Computed values

compound, space group, case, method, remark, result, measured
Ir4CoAl3, "P3m1, trigonal", -, PET-OMat-S (machine-learned potential), without LO-TO splitting, highest Γ-point phonon frequency 381 cm^-1, -
LaFeAl2O6, I-42m, -, PET-OMat-S (machine-learned potential), not the ground state, lowest q = 0 optical phonon frequency ν_opt (minus sign if imaginary) -219.8 cm^-1, -
Al2Mo, "Fm-3m, cubic", fixed Al2Cu cell, DFT-PBEsol, -, calculated VBM–CBM gap 0.00 eV, "unstrained Al2Mo (phase not stated): band gap 0 eV (metallic, no gap)"
MgZn2O3, "Cm, monoclinic", -, DFT-PBEsol, -, effective mass of electrons 0.21 m0, -
GeSi5, "P3m1, trigonal", under 3 GPa, revTPSS, -, calculated VBM–CBM gap 0.43 eV, -
CdHgTe2, P3m1, -, r²SCAN+D3(BJ), -, average volume per atom 34.7 Å³/atom, -
La2ScRuO6, "P4/mmm, tetragonal", under 3 GPa, DFT-PBEsol, -, lattice parameter a 3.947 Å; unit cell dimension c 7.923 Å; ρ 6.995 g cm⁻³; ⟨d_NN⟩ 2.129 Å; smallest first-neighbour distance of ruthenium 1.955 Å; longest Ru bond length in the first coordination shell 1.973 Å, -
SrSb2Fe2O7, "R32, rhombohedral", -, PBE+U, -, max. atomic spin moment m_s 4.170 Bohr magnetons, -
Ga3PAs2, "P3m1, trigonal", -1.5% biaxial strain parallel to (0001), HSE06@PBE, -, calculated VBM–CBM gap 1.42 eV, -
SnGe3Si2N8, Pm, -0.75% uniaxial strain along [100], DFT-PBE, -, average volume per atom 12.5 Å³/atom, -
LiBSe2, "R3m, rhombohedral", -, DFT-PBEsol, -, average volume per atom 18.3 Å³/atom, -
Hf2TiO6, "Immm, orthorhombic", under 2 GPa, DFT-PBEsol, -, lattice parameter a 3.517 Å; lattice parameter b 4.950 Å; unit cell dimension c 10.44 Å; ρ 9.148 g cm⁻³; ⟨d_NN⟩ 2.108 Å; smallest first-neighbour distance of titanium 2.086 Å, -